The (100) surface of α-cristobalite silicon(IV) oxide (slab thickness = 10.2 Å) was studied in PBE, where its electron affinity (EA) equals 4.81 eV. As measured, SiO2 (amorphous) has an electron affinity of 0.9 eV (300 K, approximate). In substituting for Ti in HfTiS4 [P3m1] (1 in 4) was studied in rev-vdW-DF2, where its substitutional energy equals 3.63 eV. The (001) surface of tetragonal W2Mo [I4/mmm] (slab thickness = 4.7 Å) was studied in PBEsol, where its vacuum work function equals 4.31 eV. Within RPBE, rhombohedral MgZnSn2O6 [R3] is found to have a volume per atom of 12.1 Å3/atom.